Calculated properties

1. Zn$_{2}$CdO$_{3}$ (space group Imm2), (001) plane strained biaxially by +1.5%: GGA-PBEsol longest distance from Zn to its first shell of neighbours 1.984 Å, strain normal to the (001) plane -2.468 %
2. ordered Ta$_{0.25}$Nb$_{0.75}$P (space group C2): PET-OMat-S (machine-learned potential) (remark: without LO-TO splitting) top optical phonon 390 cm⁻¹
3. TaNb2N3 (space group P21/m): WC density of states within about 0.4 eV of the Fermi level 0.412 states/eV per atom
4. NbC (space group P6$_{3}$mc): PET-OMat-S (machine-learned potential) energy of formation 0.0 eV per atom [experimental value: NbC (B1, Fm-3m): formation enthalpy = -33.7 kcal/mol (298 K)]
5. In$_{2}$BP$_{2}$As (space group P3m1): MACE-MPA-0 (machine-learned potential) volume 22 Å³ per atom
6. Cu$_{4}$OS (space group P$\bar{4}$3m): GGA-PBEsol lattice constant a 4.533 Å, density 5.387 g/cm³, mean distance to the nearest neighbour 1.876 Å
7. antifluorite Na$_{2}$S, (001) plane strained biaxially by +0.8%: r²SCAN theoretical band gap 3.1 eV
8. ZrAl$_{2}$BaO$_{6}$ (space group Imm2): SevenNet-0 (machine-learned potential) volume 11 Å³ per atom